KZn₄SnAs₂ (R3̄m); PBEsol; ΔHf: -0.17 eV atom⁻¹
Ba₃Ca₄Pt (R3̄m); PBEsol; ΔHf: -0.17 eV atom⁻¹
Be₂AlF₇ (R3̄); HSE06, on the structure from r2SCAN+rVV10, of the electrons alone, at long wavelengths; n_HSE06: 1.312; Δn (HSE06): 0.006
ScIrC (P2₁3); anisotropic Eliashberg theory in PBEsol; anisotropic Eliashberg Tc: 2.7 K
CaSnTeO₆ (P312); HSE06; calculated energy band gap: 4.70 eV
(H3O)NO3 (R3); HSE06; calculated direct gap Eg^dir: 5.92 eV
Cs₂HfF₆ (P3̄m1), gap: HSE06, wavelength: 589, thickness: 500; an independent-particle absorption spectrum (r2SCAN, shifted to HSE06's gap) (remark: on HSE06's gap); α(589 nm): 0.00 per μm; theoretical maximum solar cell efficiency for a film 500 nm thick: 0.0 %; real part of the complex refractive index at 589 nm: 1.52; optical birefringence at 589 nm: 0.017; Abbe number: 88.6
Pb₂HgO₂F₂ (C2/m); r²SCAN; ion-clamped dielectric constant (r²SCAN): 4.20